{"formula": "a free-standing (101) film of 6 cation layers cut from tetragonal (P42/nmc) ZrO2", "case": "indexed on a 3.6 × 3.6 × 5.2 Å cell, bare, doped with 2 Y for Zr and 1 O vacancy per 45 Å² cell, dopants in the outermost cation layer", "xc": "LDA on r²SCAN+rVV10 geometries", "remark": "the same calculation in r2SCAN+rVV10 missed its lab check; the doped film is only metastable with the dopants in the middle", "energy of segregation from the film centre (negative if exothermic) [eV per Y]": -0.462}
{"formula": "a free-standing (001) film of 6 cation layers cut from polar orthorhombic (Pca21) HfO2", "case": "polar axis c, 1×2 cell, with 2 × (OH⁻ added on the positive face and H⁺ added on the negative face), doped with 1 Y for Hf and 1 interstitial H per 52 Å² cell, dopants in the outermost cation layer at the polarization's negative face", "xc": "LDA on r²SCAN+rVV10 geometries", "remark": "the same calculation in r2SCAN+rVV10 missed its lab check; includes a lasting rearrangement of the host with the dopants in the middle", "energy of segregation from the film centre (negative if exothermic) [eV per Y]": -1.629}
{"formula": "free-standing (001) slab of polar orthorhombic (Pca21) Hf₀.₅Zr₀.₅O₂ with 6 cation layers", "case": "polar axis c, Hf and Zr in alternate planes, 1×2 cell, with 2 × (OH⁻ added on the positive face and H⁺ added on the negative face), doped with 2 Y for Hf and 1 O vacancy per 53 Å² cell, dopants in the outermost cation layer at the polarization's positive face", "xc": "r²SCAN+rVV10", "remark": "this method missed its lab check; includes a lasting rearrangement of the host; the doped film is only metastable with the dopants in the middle; includes a lasting rearrangement of the host with the dopants in the middle", "energy of segregation from the film centre (negative if exothermic) [eV per Y]": -0.323}